First-principles data

| Formula | Case | Functional | Remark | Result |
|---|---|---|---|---|
| Si–H bond-breaking reaction of silicon with HF in aqueous media (cluster model: SiH(SiH<sub>3</sub>)<sub>2</sub>–H) | no additional explicit waters, 1 M etchant, direct pathway without adduct formation | DLPNO-CCSD(T)/CBS//B3LYP-D4 plus ωB97M-V/SMD solvation | this method missed its lab check | ΔG of the reactant complex vs. separated reactants (25 °C) 20.0 kJ mol⁻¹; G(TS) − ΣG(isolated reactants) at 25 °C for Si–F formation and Si–H scission with H transfer 183.0 kJ mol⁻¹; ΔG of the product complex vs. separated reactants (25 °C) -58.3 kJ mol⁻¹ |
| aqueous Ge(SiH<sub>3</sub>)<sub>3</sub>-OH + HCl reaction (Ge–O cleavage, SiGe cluster model) | associative mechanism, 3 additional explicit waters, preformed etchant complex at 1 mol/L | LC-ωPBE-D3(BJ)/SMD//B3LYP-D4 | this method missed its lab check | ΔG of the reactant complex vs. separated reactants (25 °C) 8.2 kJ mol⁻¹; G(TS1) − G(separated reactants) for Ge–Cl formation at 25 °C 24.4 kJ mol⁻¹; ΔG(separated reactants → intermediate adduct) at 25 °C -14.2 kJ mol⁻¹; ΔG of the product complex vs. separated reactants (25 °C) -19.6 kJ mol⁻¹ |
| Si–Si bond cleavage in the silicon cluster model Si(SiH<sub>3</sub>)<sub>2</sub>F-SiH<sub>3</sub> by HF and H<sub>3</sub>O⁺ in aqueous solution | associative mechanism, 3 additional explicit waters, preformed etchant complex at 1 mol/L | PBE0-D3(BJ)/SMD//B3LYP-D4 | this method missed its lab check | ΔG of the reactant complex vs. separated reactants (25 °C) 30.6 kJ mol⁻¹; ΔG(separated reactants → intermediate adduct) at 25 °C 65.3 kJ mol⁻¹; second transition-state free energy at 25 °C for silicon–silicon bond cleavage with 3 hydrogen transfers, referenced to infinitely separated reactants 137.1 kJ mol⁻¹; ΔG of the product complex vs. separated reactants (25 °C) -47.0 kJ mol⁻¹ |
| Si–Ge bond oxidation reaction between SiH(GeH<sub>3</sub>)(OH)-GeH<sub>3</sub> (cluster representation of SiGe) and the aqueous H<sub>2</sub>O<sub>2</sub>/HCl system | microsolvated by 3 additional waters, 1 M etchant with its components preassociated, oxidation via a stepwise route | ωB97M-V/C-PCM//B3LYP-D4 | this method missed its lab check | ΔG of the reactant complex vs. separated reactants (25 °C) 22.5 kJ mol⁻¹; ΔG<sub>TS1</sub> referenced to the separate reactants (Si–O bond making and H transfer, T = 25 °C) 43.7 kJ mol⁻¹; ΔG(separated reactants → intermediate adduct) at 25 °C 38.6 kJ mol⁻¹; relative Gibbs energy of TS2 at 25 °C (forming Ge–O, breaking Si–Ge and O–O, transferring H, separated reactants = 0) 92.5 kJ mol⁻¹; ΔG of the product complex vs. separated reactants (25 °C) -451.2 kJ mol⁻¹ |
| H<sub>3</sub>PO<sub>4</sub>-promoted aqueous-phase hydrolysis of the Si-O linkage in the SiF<sub>3</sub>-OSiF<sub>3</sub> cluster representing SiO<sub>2</sub> | with 3 extra explicit water molecules and 1 M etchant, via an associative route | PBE0-D3(BJ)/SMD//B3LYP-D4 | this method missed its lab check | ΔG of the reactant complex vs. separated reactants (25 °C) 28.8 kJ mol⁻¹; G(TS1) − G(separated reactants) for Si–O formation at 25 °C 38.1 kJ mol⁻¹; ΔG(INT1, adduct) at 25 °C relative to separated reactants 5.5 kJ mol⁻¹; ΔG(separated reactants → adduct Int2) at 25 °C 3.6 kJ mol⁻¹; G<sub>rel</sub> of the 3rd TS (Si–O bond scission with H transfer, T = 25 °C, zero at isolated reactants) 15.7 kJ mol⁻¹; ΔG of the product complex vs. separated reactants (25 °C) 8.9 kJ mol⁻¹ |
| aqueous cleavage of the Si-O bond of SiF-O at a corner of the cube Si8O12, whose other corners bear H (a cluster model of SiO2) by water | 3 additional explicit water molecules, pure water, associative mechanism | r2SCAN-D4/SMD//B3LYP-D4 | this method missed its lab check | ΔG of the reactant complex vs. separated reactants (25 °C) 20.3 kJ mol⁻¹; ΔG(separated reactants → intermediate adduct) at 25 °C 47.1 kJ mol⁻¹; relative Gibbs energy of TS2 at 25 °C (Si-O cleavage and 2 H transfers, separated reactants set to zero) 58.6 kJ mol⁻¹; ΔG of the product complex vs. separated reactants (25 °C) 7.3 kJ mol⁻¹ |
| aqueous cleavage of the Si-B bond of SiH2(OH)-BH3⁻ (a cluster model of boron-doped silicon) by acid hydrolysis with H3O⁺ | 1 M etchant, +3 explicit H2O, direct reaction, no adduct formed | DLPNO-CCSD(T)/CBS//B3LYP-D4 plus ωB97M-V/SMD solvation | this method missed its lab check; probably too high, as the hydronium must stay beside the bond | ΔG of the reactant complex vs. separated reactants (25 °C) 20.9 kJ mol⁻¹; G<sub>rel</sub> of the first TS (H transfer) at 25 °C, referenced to the free reactants 67.4 kJ mol⁻¹; Gibbs energy of the uncleaved intermediate referenced to infinitely separated reactants at 25 °C -2.5 kJ mol⁻¹; free energy of the second transition state with respect to the isolated reactants, Si–O bond making and Si–B bond breaking, 25 °C 7.4 kJ mol⁻¹; ΔG of the product complex vs. separated reactants (25 °C) -60.4 kJ mol⁻¹ |
| scission of the Si-N bond of Si(NH<sub>2</sub>)(OH)<sub>2</sub>-NH<sub>2</sub> (a Si3N4 model cluster) by H<sub>2</sub>F<sub>3</sub>⁻ in aqueous solution | with 3 extra explicit water molecules and 1 M etchant, via an associative route | ωB97M-V/SMD//B3LYP-D4 | this method missed its lab check | ΔG of the reactant complex vs. separated reactants (25 °C) -15.4 kJ mol⁻¹; ΔG<sub>TS1</sub> referenced to the separate reactants (Si–F bond making and H transfer, T = 25 °C) 17.4 kJ mol⁻¹; ΔG(INT1, adduct) at 25 °C relative to separated reactants -44.8 kJ mol⁻¹; ΔG(separated reactants → adduct Int2) at 25 °C -44.0 kJ mol⁻¹; Gibbs free energy of TS2 (Si–N bond cleavage with H transfer) relative to the separated reactants at 25 °C -29.1 kJ mol⁻¹; ΔG of the product complex vs. separated reactants (25 °C) -69.9 kJ mol⁻¹ |
| B-O bond-breaking reaction in wet etching of borosilicate glass (modeled as a B(OH)<sub>2</sub>-OSi(OH)<sub>3</sub> cluster) by aqueous HF | with 4 extra explicit water molecules and 1 M etchant, via an associative route | LC-ωPBE-D3(BJ)/SMD//B3LYP-D4 | this method missed its lab check | ΔG of the reactant complex vs. separated reactants (25 °C) 22.9 kJ mol⁻¹; G(TS1) − G(separated reactants) for B–F formation at 25 °C 53.4 kJ mol⁻¹; ΔG(INT1, adduct) at 25 °C relative to separated reactants 20.4 kJ mol⁻¹; ΔG of TS2 vs. separated reactants (H transfer, 25 °C) 33.5 kJ mol⁻¹; ΔG(separated reactants → adduct Int2) at 25 °C 34.4 kJ mol⁻¹; free energy of the third transition state (B-O bond breaking) with respect to the isolated reactants at 25 °C 46.8 kJ mol⁻¹ |
| silicon nitride wet-etch step in which water, aided by NH<sub>3</sub>, cleaves the Si-N bond of the model cluster Si(NHSiH<sub>3</sub>)(NH<sub>2</sub>)<sub>2</sub>-NH<sub>2</sub> in aqueous solution | with 3 extra explicit water molecules and 1 M etchant, via an associative route | LC-ωPBE-D3(BJ)/SMD//B3LYP-D4 | this method missed its lab check | ΔG of the reactant complex vs. separated reactants (25 °C) 11.6 kJ mol⁻¹; ΔG<sub>TS1</sub> referenced to the separate reactants (Si–O bond making and H transfer, T = 25 °C) 64.5 kJ mol⁻¹; ΔG(INT1, adduct) at 25 °C relative to separated reactants 65.1 kJ mol⁻¹; ΔG of TS2 vs. separated reactants (H transfer, 25 °C) 62.5 kJ mol⁻¹; ΔG(separated reactants → adduct Int2) at 25 °C 6.5 kJ mol⁻¹; Gibbs free energy of the third intermediate (adduct) relative to the separated reactants at 25 °C 1.3 kJ mol⁻¹ |
| Si–N bond cleavage in SiF<sub>3</sub>-NHSiH<sub>3</sub> (silicon nitride cluster model) via acid hydrolysis with aqueous H<sub>3</sub>O⁺ | with 6 extra explicit water molecules and 1 M etchant, via an associative route | ωB97M-V/SMD//B3LYP-D4 | this method missed its lab check | ΔG of the reactant complex vs. separated reactants (25 °C) 32.0 kJ mol⁻¹; G(TS1) − G(separated reactants) for Si–O formation at 25 °C 35.5 kJ mol⁻¹; ΔG(INT1, adduct) at 25 °C relative to separated reactants 21.5 kJ mol⁻¹; ΔG of TS2 vs. separated reactants (H transfer, 25 °C) 25.5 kJ mol⁻¹; ΔG(separated reactants → adduct Int2) at 25 °C 19.9 kJ mol⁻¹; G(TS3, H transfer) − G(isolated reactants) at 25 °C 21.9 kJ mol⁻¹ |
| aqueous cleavage of the Si-O bond of SiF-O at a corner of the cube Si8O12, whose other corners bear H (a cluster model of SiO2) by F⁻ | with 3 extra explicit water molecules and 1 M etchant, via an associative route | PBE0-D3(BJ)/SMD//B3LYP-D4 | this method missed its lab check | ΔG of the reactant complex vs. separated reactants (25 °C) 37.4 kJ mol⁻¹; G(TS1) − G(separated reactants) for Si–F formation at 25 °C 47.5 kJ mol⁻¹; ΔG(separated reactants → intermediate adduct) at 25 °C 25.8 kJ mol⁻¹; G<sub>rel</sub>(TS2) at 25 °C (Si–O bond rupture, isolated reactants = 0) 71.4 kJ mol⁻¹; ΔG of the product complex vs. separated reactants (25 °C) 13.4 kJ mol⁻¹ |
| Si(CH<sub>3</sub>)F<sub>2</sub>–OSiH<sub>3</sub> + HF (aqueous Si–O cleavage, low-k organosilicate cluster model) | with 3 extra explicit water molecules and 1 M etchant, via an associative route | DLPNO-CCSD(T)/CBS//B3LYP-D4 plus ωB97M-V/SMD solvation | this method missed its lab check | ΔG of the reactant complex vs. separated reactants (25 °C) 37.0 kJ mol⁻¹; free energy of activation from the separated reactants to the first transition state at 25 °C (Si–F bond formation with 2 hydrogen transfers) 63.7 kJ mol⁻¹; ΔG(INT1, adduct) at 25 °C relative to separated reactants 52.5 kJ mol⁻¹; ΔG of TS2 vs. separated reactants (H transfer, 25 °C) 60.2 kJ mol⁻¹; ΔG(separated reactants → adduct Int2) at 25 °C 51.4 kJ mol⁻¹; free energy of the third transition state (Si-O bond breaking) with respect to the isolated reactants at 25 °C 51.4 kJ mol⁻¹ |
| HF<sub>2</sub>⁻-mediated In–O bond scission in the In<sub>2</sub>O<sub>3</sub> model cluster InCl<sub>2</sub>(H<sub>2</sub>O)-OIn(OH)<sub>2</sub>(H<sub>2</sub>O) in water | plus 3 explicit H2O, etchant conc. 1 M, route beginning with attachment of the incoming group to the metal | ωB97M-V/C-PCM//B3LYP-D4 | this method missed its lab check; includes the metal's uptake of water; the metal may hold too few waters; forms with a further bridge, which can be much lower, were left out | ΔG of the reactant complex vs. separated reactants (25 °C) -85.1 kJ mol⁻¹; G(TS1) − G(separated reactants) for In–F formation at 25 °C -80.1 kJ mol⁻¹; ΔG for forming the first intermediate, with the bond unbroken and a new non-water ligand on the metal, from the separate reactants at 25 °C -110.3 kJ mol⁻¹; Gibbs free energy of TS2 (In–F bond formation) relative to the separated reactants at 25 °C -83.4 kJ mol⁻¹; Gibbs free energy of the second intermediate (bond intact, new non-water ligand on the metal) relative to the separated reactants at 25 °C -125.3 kJ mol⁻¹; ΔG(TS3, 2 H transfers) vs. separated reactants at 25 °C -83.1 kJ mol⁻¹ |
| the aqueous cleavage of the Si-N bond of SiF3-NHSi(NH2)3 (a cluster model of silicon nitride) by HF | 3 further explicit waters, etchant at 1 mol/L, associative path | ωB97M-V/C-PCM//B3LYP-D4 | this method missed its lab check | ΔG of the reactant complex vs. separated reactants (25 °C) 9.5 kJ mol⁻¹; G(TS1) − G(separated reactants) for Si–F formation at 25 °C 20.3 kJ mol⁻¹; ΔG(INT1, adduct) at 25 °C relative to separated reactants -42.0 kJ mol⁻¹; Gibbs free energy of TS2 (Si–O bond formation) relative to the separated reactants at 25 °C -15.2 kJ mol⁻¹; ΔG(separated reactants → adduct Int2) at 25 °C -22.7 kJ mol⁻¹; ΔG(TS3, 2 H transfers) vs. separated reactants at 25 °C 3.6 kJ mol⁻¹ |
| the aqueous cleavage of the Si-O bond of Si(CH3)3-OH (a cluster model of a low-k organosilicate) by water | 3 further explicit waters, in pure water, direct path with no adduct | ωB97M-V/C-PCM//B3LYP-D4 | this method missed its lab check | ΔG of the reactant complex vs. separated reactants (25 °C) 16.4 kJ mol⁻¹; free-energy barrier from the separated reactants for forming one Si–O bond and cleaving another Si–O bond with 4 hydrogen transfers at 25 °C 161.6 kJ mol⁻¹; ΔG of the product complex vs. separated reactants (25 °C) 14.5 kJ mol⁻¹ |